DFT results

Formula & Case & Method & Remark & Result \\
\hline
gallium zinc oxide (amorphous, 1 Ga per 1 Zn) & Zn atom (neighbours O at 1.95, 2.00 and 2.21 Å; H at 1.58 Å; nearest metal Ga at 3.11 Å; 1.58 Å from the defect) at interstitial H (charge -1; as H on metal; nearest metals Zn at 1.6 Å, Ga at 2.2 Å, Ga at 2.4 Å, Ga at 2.9 Å and Ga at 3.0 Å) & r2SCAN ΔSCF & not checked against measurements; a learned potential made the glass; usually not the lowest form at this charge; without the cell's charged background, about 0.2 eV higher per unit of positive charge & core-level Zn 2p binding-energy shift (relative to its element's mean in the defect-free film) 0.14 eV \\
amorphous multicomponent oxide with In, Ga and Zn cations in a mole ratio of 1:3:2 & Zn atom (neighbours O at 1.91, 2.01 and 2.05 Å; H at 1.64 Å; nearest metal Ga at 3.00 Å; 1.64 Å from the defect) at an O vacancy holding one H (charge -1; as H on metal; the missing O was bonded to 1 In, 1 Ga and 1 Zn; nearest metals Zn at 1.5 Å, Ga at 1.6 Å, In at 2.4 Å, Ga at 3.1 Å and Zn at 3.3 Å) & LAK ΔSCF on r2SCAN geometries & not checked against measurements; a learned potential made the glass; the structure isn't a minimum in HSE06; metals trap two of the electrons, and in HSE06 such forms are almost never as stable as charge +1; without the cell's charged background, about 0.2 eV higher per unit of positive charge & core-level Zn 2p binding-energy shift (relative to its element's mean in the defect-free film) -0.33 eV \\
amorphous InGaZnO4 (cooled at 3 K/ps) & Zn atom (with a share of the trapped electrons; neighbours O at 2.08, 2.09 and 2.12 Å; nearest metal Ga at 2.38 Å; 4.52 Å from the defect) at interstitial H (charge -1; as a hydroxyl; nearest metals Zn at 2.5 Å, Ga at 2.7 Å, Ga at 2.8 Å, Zn at 2.8 Å and In at 2.9 Å) & HSE06 ΔSCF on r2SCAN geometries & not checked against measurements; a learned potential made the glass; metals trap two of the electrons, and in HSE06 such forms are almost never as stable as charge +1; without the cell's charged background, about 0.2 eV higher per unit of positive charge & core-level Zn 2p binding-energy shift (relative to its element's mean in the defect-free film) 0.01 eV \\
gallium zinc oxide (amorphous, 2 Ga per 1 Zn) & random atom, free of defects & HSE06 ΔSCF on r2SCAN geometries & not checked against measurements; a learned potential made the glass & core-level Zn 2p binding-energy shift (relative to its element's mean in the defect-free film, highest of 4 sites) 0.12 eV; scatter (1σ) of the core-level Zn 2p binding-energy shift (over 4 sites) 0.12 eV \\